DFT results

PBEsol on HSE06 geometries run on β-Ga₂O₃, Li–Si defect pair (Li_Ga–Si_Ga), charge +1, spin 1, on the Ga site with 4 O at a mean 1.84 Å and the Ga site with 4 O at a mean 1.84 Å, about C1 symmetry finished: net spin magnetization summed over all Ga sites = -0.03 electrons, net spin magnetization summed over all Li sites = -0.01 electrons, net spin magnetization summed over all O sites = 2.04 electrons, net spin magnetization summed over all Si sites = 0.00 electrons